HfZn<sub>22</sub> [Fd-3m]
functional: optB88-vdW//rev-vdW-DF2
remark: not checked against measurements
enthalpy of formation at 298 K (harmonic approximation): -0.037 eV per atom

pyrite-type silicon diphosphide [Pa-3]
functional: rev-vdW-DF2
remark: not checked against measurements
ΔH<sub>f</sub>(298 K) from Si(s) and P(s, black), harmonic approximation: -0.149 eV per atom

beta-ruthenium tetraphosphide [P-1]
functional: r²SCAN+rVV10//rev-vdW-DF2
remark: not checked against measurements
ΔH<sub>f</sub>(298 K) from Ru(s) and P(s, black), harmonic approximation: -0.536 eV per atom

gamma-titanium monohydride [P4<sub>2</sub>/mmc]
functional: optB88-vdW//rev-vdW-DF2
remark: not checked against measurements
enthalpy of formation at 298 K from solid Ti and H<sub>2</sub> gas at 1 bar (harmonic approximation): -0.354 eV per atom

MoOCl3 [P21/c]
functional: r²SCAN+rVV10//rev-vdW-DF2
remark: not checked against measurements; has imaginary modes; open d shells are described poorly without a U
ΔH<sub>f</sub>(298 K), harmonic, vs. Mo(s), O<sub>2</sub>(g, 1 bar) and Cl<sub>2</sub>(g, 1 bar): -1.402 eV per atom

diiridium phosphide [Fm-3m]
functional: rev-vdW-DF2
remark: not checked against measurements
ΔH<sub>f</sub>(298 K) from Ir(s) and P(s, black), harmonic approximation: -0.351 eV per atom

tungsten(V) chloride [C2/m]
functional: RPBE//rev-vdW-DF2
remark: not checked against measurements; open d shells are described poorly without a U
enthalpy of formation at 298 K from solid W and Cl<sub>2</sub> gas at 1 bar (harmonic approximation): -0.746 eV per atom

cementite-type Pd<sub>3</sub>P
functional: r²SCAN+rVV10//rev-vdW-DF2
remark: not checked against measurements; counts from a falsely ferromagnetic state of an element
ΔH<sub>f</sub>(298 K) from Pd(s) and P(s, black), harmonic approximation: -0.512 eV per atom

molybdenum(IV) chloride [P-31m]
functional: RPBE//rev-vdW-DF2
remark: not checked against measurements; has imaginary modes; open d shells are described poorly without a U
enthalpy of formation at 298 K from solid Mo and Cl<sub>2</sub> gas at 1 bar (harmonic approximation): -0.698 eV per atom

Hf<sub>4</sub>Al<sub>3</sub> [P6/mmm]
functional: r²SCAN+rVV10//rev-vdW-DF2
enthalpy of formation at 298 K (harmonic approximation): -0.449 eV per atom

triniobium octaiodide [R-3m]
functional: r²SCAN+rVV10//rev-vdW-DF2
remark: not checked against measurements; open d shells are described poorly without a U
enthalpy of formation at 298 K from solid Nb and I2 gas at 1 bar (harmonic approximation): -0.935 eV per atom

V<sub>8</sub>C<sub>7</sub> [P4<sub>3</sub>32]
functional: r²SCAN+rVV10//rev-vdW-DF2
remark: not checked against measurements
enthalpy of formation at 298 K (harmonic approximation): -0.687 eV per atom